Simulation summary

Task: estimate the rev-vdW-DF2 result for a layer of adsorbed CH on silicon-terminated CoSi$_2$ (111) (lateral cell area: 1.12 nm²) (remark: not checked against measurements).
Answer: adlayer formation energy per adsorbate at 0.9/nm², with gaseous CH$_4$ and H$_2$ as reference states 1.89 eV

Task: estimate the r2SCAN+rVV10 result for a shorted capacitor of polar (Pca21) Hf0.5Zr0.5O2 (001) between Co-ended CoSi2(001) electrodes (8 cation planes thick, ordered alloy, fluorite-type CoSi2 strained to fit the film, abrupt single-domain model, polarization counted from cubic fluorite, planes counted from the interface that the polarization points away from) (remark: not checked against measurements; the electrode is strained by up to 5.1%).
Answer: average Bader charge of the cations in cation plane 1 2.61 e, average Bader charge of the cations in cation plane 2 2.66 e, average Bader charge of the cations in cation plane 3 2.66 e, average Bader charge of the cations in cation plane 4 2.67 e, average Bader charge of the cations in cation plane 5 2.67 e and average Bader charge of the cations in cation plane 6 2.67 e

Task: estimate the harmonic transition-state theory on RPBE//rev-vdW-DF2 result for the reaction MoOI2* → MoOI* + I* on Mo(110).
Answer: log10 of the rate constant of the forward reaction in s⁻¹ at 200 °C 12.3, log10 of the rate constant of the forward reaction in s⁻¹ at 300 °C 12.3, log10 of the rate constant of the forward reaction in s⁻¹ at 400 °C 12.3 and common logarithm of the rate constant of the back reaction in s⁻¹ per site, at 300 °C and unit coverages 7.6

Q: What does HSE06 on r2SCAN geometries give for an O atom (bonded to 3 In; 2.92 Å from the defect) (the higher in coupling of 2 such) at interstitial H (charge -1; as H on metal; nearest metals In at 1.8 Å, In at 2.6 Å, In at 2.7 Å, In at 3.0 Å and In at 3.1 Å) in amorphous oxide of In and Zn in the atomic ratio 5:1 (remark: such values missed their lab check; a learned potential made the glass; usually not the lowest form at this charge)?
A: The ¹⁷O QCC (C_Q) is 4.97 MHz.